Calculated properties

Compound	System	Functional	Remark	s-orbital spin population in the atom's PAW sphere [electrons]	p-orbital spin population in the atom's PAW sphere [electrons]	Local d spin magnetization in the PAW sphere [electrons]
InGaZnO<sub>4</sub> (amorphous, low density, 5.24 g/cm³)	Ga atom (neighbours O at 1.80, 1.81, 1.87 and 1.91 Å; nearest metal Zn at 2.81 Å; 4.84 Å from the defect) at an O vacancy holding one H (charge 0; as H on metal; the missing O was bonded to 1 In, 1 Ga and 1 Zn; nearest metals Zn at 2.1 Å, Ga at 2.2 Å, In at 2.3 Å, Zn at 2.8 Å and In at 3.0 Å)	LAK on r2SCAN geometries	a learned potential made the glass; this form is never the stable one in HSE06	0.003	0.004	0.001